Calculated properties

[r²SCAN+D3(BJ)] AuSbS2 in Cm: density = 6.846 g cm⁻³, average nearest-neighbour interatomic distance = 2.432 Å, unit-cell parameter b = 4.038 Å, lattice parameter c = 3.939 Å, conventional-cell β = 107.4 °, avg. NN distance at the Sb site (4 neighbors) = 2.545 Å